First-principles data

## NaInThCl6 (space group P-31c)
r2SCAN+rVV10 results
energy separation ΔE to the next valence band: 0.34 eV

## BiIn2S4 (space group P4/nnc)
r2SCAN+rVV10 results
energy separation ΔE to the next valence band: 0.00 eV

## BaLaO2Cl (space group P4mm)
r2SCAN+rVV10 results
energy separation ΔE to the next valence band: 0.01 eV

## AcHICl (space group R3m)
r2SCAN+rVV10 results
energy separation ΔE to the next valence band: 0.00 eV

## Y3Ga3Al2O12 (space group Ia-3d)
r2SCAN meta-GGA results
energy separation ΔE to the next valence band: 0.00 eV

## Rb2Ag2ZrSe3S (space group P1)
r2SCAN+rVV10 results
energy separation ΔE to the next valence band: 0.15 eV

## ZrCuSiAs-type LaZnAsO (space group P4/nmm)
r2SCAN meta-GGA results
energy separation ΔE to the next valence band: 0.00 eV

## BaGa2Te4 (space group Cccm)
r2SCAN+rVV10 results
energy separation ΔE to the next valence band: 0.00 eV